DFT results

r2SCAN+rVV10 shifted to the HSE06 gap predicts that Cs2MnTiS4 in Fddd has a calculated absorption onset relative to the band gap of 0.51 eV, a lowest photon energy with direct absorption coefficient α_dir ≥ 10 μm⁻¹ of 3.60 eV, a direct-transition absorption coefficient α(589 nm) of 0.00 per μm and a theoretical maximum power conversion efficiency of a 0.5 μm thick solar cell from direct absorption of 4.3 %.
r2SCAN gives PtAu3 in No. 187 a first-neighbor distance r(Au–Au) of 2.84 angstrom and a first-neighbor distance r(Pt–Pt) of 2.84 angstrom.
r2SCAN predicts that BaCeCrN4 in P21/m has a Ba 5p electron count per atom (filled states) of 5.9, an occupied Ba 5p band centre relative to the VBM of -11.68 eV, a Ce 5d electron count per atom (filled states) of 1.6, an occupied Ce 5d band centre relative to the VBM of -2.47 eV, a Ce 4f electron count per atom (filled states) of 1.0 and an occupied Ce 4f band centre relative to the VBM of -0.94 eV.
r2SCAN+U predicts that NiGeTeO6 in No. 163 has an elastic stiffness C11 of 353 GPa, an elastic stiffness C12 of 155 GPa, an elastic stiffness C13 of 77.7 GPa, an elastic stiffness C33 of 201 GPa, an elastic stiffness C44 of 64.7 GPa and an elastic stiffness C15 of -5.4 GPa.
r2SCAN predicts that La2Cu5Au5 in No. 47 has a mean La Bader volume of 21.6 Å^3, a mean Cu Bader volume of 14.4 Å^3 and a mean Au Bader volume of 21.1 Å^3.
r2SCAN+U gives FeCr2IrO8 in No. 65 a density of electronic states at ε_F of 0.43 per eV per atom.
r2SCAN+U gives tetragonal La2CoO4 in No. 139 a conduction-band density-of-states effective mass of 0.59 m₀, a 300 K effective density of conduction-band states N_C of 1.1e+19 cm⁻³, a CB1–CB2 separation within the CBM spin channel of 1.18 eV, a hole effective mass m_p* of 0.99 m₀, a density-of-states mass m_d* for holes of 3.0 m₀ and a valence band effective density of states N_v at 300 K of 1.3e+20 cm⁻³.
r2SCAN with spin–orbit coupling predicts that BiMg2SbO6 in No. 146 has a r2SCAN+SOC band gap of 2.68 eV.